Computed values

HSE06 gives a Si dangling bond (backed by three O) with added O near the interface of SiO2 on Si0.75Ge0.25(110) strained to Si (4.3 Å into the amorphous SiO2 from interface 2) (remark: one site in one model; shallow levels aren't counted; a lower structure may be missing) an equilibrium defect charge state across the full band gap of Si0.75Ge0.25 of -1 e.